1. NaH2F3 (Pnma): r²SCAN a-axis electron effective mass 0.61 m_e, effective mass of electrons along the crystallographic c axis 0.62 m_e, electron effective mass along b 0.64 m_e
2. hexagonal Tl2ThF6 (P-62m): r²SCAN electron mass m* in the basal (ab) plane 1.2 m_e, effective mass of electrons along the crystallographic c axis 0.29 m_e
3. hexagonal Li2Cr3NbO8 (P63mc): r2SCAN+U electron mass m* in the basal (ab) plane 21 m_e, effective mass of electrons along the crystallographic c axis 4.0 m_e
4. C4H10N12O8 (C2/c): r2SCAN+rVV10 electron effective mass along b 3.2 m_e, electron effective mass along a direction 10° from [001] 47 m_e
5. monoclinic C9H7AgBF4N7 (P21/m): r2SCAN+rVV10 electron effective mass m_e* at 7° from a 2.3 m_e, electron effective mass along a direction 7° from the reciprocal axis c* 4.7 m_e, electron effective mass along b 23 m_e
6. monoclinic TlWBr3Cl3 (Cm): r2SCAN+U+rVV10 electron effective mass along a direction 12° from the reciprocal axis c* 1.2 m_e, electron effective mass along b 1.6 m_e, electron effective mass m_e* at 12° from a 1.8 m_e
7. tetragonal BaGeP2 (I-42d): r2SCAN+rVV10 electron mass m* in the basal (ab) plane 0.36 m_e, effective mass of electrons along the crystallographic c axis 0.45 m_e
8. monoclinic K2MoBr4Cl2 (C2/m): r2SCAN+U+rVV10 electron effective mass m_e* at 5° from a 3.1 m_e, electron effective mass along b 5.5 m_e, electron effective mass along a direction 5° from the reciprocal axis c* 8.2 m_e
9. orthorhombic Li5MnH8 (Cmmm): r²SCAN electron effective mass along b 2.1 m_e, a-axis electron effective mass 2.9 m_e
10. monoclinic Na3ScAs2Se6 (C2/m): r²SCAN electron effective mass along b 0.36 m_e, electron effective mass m_e* at 2° from a 0.38 m_e, electron effective mass along a direction 2° from the reciprocal axis c* 3.1 m_e
11. trigonal KUTaS6 (P312): r2SCAN+rVV10 electron mass m* in the basal (ab) plane 44 m_e
12. monoclinic CsLaSiSe4 (P21): r2SCAN+rVV10 electron effective mass along b 0.72 m_e, a-axis electron effective mass 1.6 m_e, electron effective mass perpendicular to the ab plane 7.5 m_e
13. Sr3LaZnRuO8 (Amm2): r²SCAN effective mass of electrons along the crystallographic c axis 5.7 m_e, electron effective mass along b 6.6 m_e, a-axis electron effective mass 8.5 m_e
14. InGeSe (R-3m): r2SCAN+rVV10 electron mass m* in the basal (ab) plane 0.075 m_e, effective mass of electrons along the crystallographic c axis 0.060 m_e
15. KICl4 (I4/mcm): r2SCAN+rVV10 electron mass m* in the basal (ab) plane 1.7 m_e, effective mass of electrons along the crystallographic c axis 0.60 m_e
16. TlCd2PaO6 (R3): r²SCAN electron mass m* in the basal (ab) plane 0.52 m_e, effective mass of electrons along the crystallographic c axis 0.61 m_e
17. triclinic Ca3V2Si3O12 (P-1): r2SCAN+U m_e* (6° from [110]) 8.1 m_e, m_e* (7° from [011]) 18 m_e, m_e* (4° from [101]) 38 m_e
18. rhombohedral molybdenum(III) oxide (R-3c): r2SCAN+U electron mass m* in the basal (ab) plane 2.4 m_e, effective mass of electrons along the crystallographic c axis 1.6 m_e
19. triclinic RbHgFe2Br8 (P-1): r2SCAN+U+rVV10 electron effective mass m_e* at 20° from a 20 m_e
20. monoclinic K2HgSnI4 (C2/m): r2SCAN+rVV10 electron effective mass along b 0.25 m_e, m_e* (6° from [10−1]) 2.4 m_e, m_e* (18° from [101]) 6.2 m_e
21. Mg3AlSb3 (Pnma): r²SCAN a-axis electron effective mass 0.30 m_e, electron effective mass along b 0.42 m_e, effective mass of electrons along the crystallographic c axis 0.66 m_e
22. monoclinic LaDy3S6 (P21/m): r²SCAN electron effective mass along b 0.45 m_e, electron effective mass along a direction 15° from the reciprocal axis c* 0.87 m_e, electron effective mass m_e* at 15° from a 1.4 m_e
23. monoclinic Pb3Te2At2 (C2/m): r2SCAN+rVV10 electron effective mass along b 0.19 m_e, m_e* (12° from [101]) 0.20 m_e, m_e* (23° from [10−1]) 0.41 m_e
24. monoclinic lutetium thiophosphate (P21/c): r2SCAN+rVV10 electron effective mass along a direction 15° from [001] 0.85 m_e, electron effective mass along b 0.87 m_e, electron effective mass at 15° from the normal to the bc plane 1.9 m_e